DFT results

When Ir6MoTi5 (Pm, monoclinic) (+0.75% biaxial strain parallel to (010)) is calculated with GGA-PBEsol, the longest distance from Mo to its first shell of neighbours is 3.051 Å and the strain normal to the (010) plane is -0.656 %.